First-principles data

cubic ordered RbMg0.5Cd0.5F3 (No. 225) by r2SCAN => static k value 7.0
orthorhombic BaYAgS2Te (No. 63) by optB86b-vdW (remark: doubtful: it includes the strain energy of another functional's geometry) => E_f -1.58 eV/atom
CaIn2PbCl6 (R3) by PBEsol => static k value 16.0
CaLaIrCu (P3m1) by PBEsol => frequency of the lowest Γ-point optical mode (negative values denote imaginary frequencies) 72.45 cm^-1, phonon-limited in-plane resistivity ρab at 300 K 64.31 μΩ cm, phonon contribution to the c-axis resistivity at 300 K 13.10 μΩ cm, λe-ph 0.359, electron mean free path (EMFP) at 300 K 6.417 nm